At the r2SCAN+rVV10 level, Ta$_{3}$V$_{2}$Ni (Cmmm, #65) (remark: doubtful: it includes the strain energy of another functional's geometry) shows an enthalpy of mixing ΔH$_{mix}$ from the Cmmm end members V$_{5}$Ni and Ta$_{5}$Ni of -22.36 meV/atom.

At the MEAM (force field) level, the (10-10) surface of CrNi5 (P-62m) (3.7 Å film) shows a γ$_{surf}$ of 2.04 J/m².

According to optPBE-vdW, In$_{3}$PSb$_{2}$ (Cm, #8) (remark: doubtful: it includes the strain energy of another functional's geometry) has a formation energy per atom of -0.10 eV atom⁻¹.

According to GAM, a free-standing 2D crystal of C$_{3}$NH$_{5}$Br has an E$_{vac}$ − E$_{CBM}$ of 3.02 eV.

At the DFT-r2SCAN level, Co$_{2}$ZnAl$_{3}$ (P4/mmm, #123) (remark: doubtful: it includes the strain energy of another functional's geometry) shows a formation energy per atom of -0.37 eV atom⁻¹.

At the DFT-r2SCAN level, a (001) slab of Ca$_{2}$Pd$_{2}$Au$_{3}$ (C2/m, #12) (d$_{slab}$ = 12.8 Å) shows a γ$_{surf}$ of 1.13 J/m².

According to DFT-r2SCAN, a neutral Se monovacancy (site 2 of 5) in MgZn$_{5}$SSe$_{5}$ (Pm, #6) (24 atoms per supercell) has a calculated largest gap near E$_{F}$ of 1.666 eV and a calculated highest occupied to lowest unoccupied eigenvalue gap of 1.666 eV.

According to HSE06+D3(BJ), a free-standing 2D crystal of RuSe$_{2}$ (C2/m, #12) (1 ML) (remark: doubtful: this k-mesh is coarse for a metal) has an E$_{vac}$ − E$_{VBM}$ of 5.61 eV.